DFT results

Within r2SCAN+U, MnCrVO4 [Imma] is found to have a formation energy of -2.37 eV/atom. monoclinic Sc2 Te3 [C2/m] was studied in r2SCAN+rVV10, where its formation energy equals -1.44 eV/atom.